DFT results

r²SCAN+rVV10 run on Ca6HfO8 (Fm-3m), (111) surface finished: surface energy = 1.8 J/m²
r²SCAN run on CsCuS4(011) slab (P212121, orthorhombic) finished: surface energy = 0.2 J/m²